Calculated properties

| compound | symmetry | case | functional | remark | ionisation energy [eV] |
|---|---|---|---|---|---|
| ZnCd5Se6 | P31m, #157 | (10-10) slab, 19.1 Å thick | EV93 | - | 5.37 |
| Mo3S3SeTe2 | Cm, #8 | sheet, 2-layer-thick film | DFT (LDA) | doubtful | 4.39 |